* BaAl₄Ge₂Si (P4/mmm, No. 123): SevenNet-l3i5 (machine-learned potential) (remark: doubtful: it relaxed to a cell whose proportions differ from the given one's by over 8%) heat of formation -0.20 eV/atom
* Ti₄InC₂As (P-6m2, No. 187): r²SCAN heat of formation -0.93 eV/atom
* AgHg₂GaTe₄ (I-42m, No. 121): BEEF-vdW heat of formation -0.16 eV/atom
* CuAg₈ (I4/mmm, No. 139): MACE-MPA-0 (machine-learned potential) heat of formation 0.04 eV/atom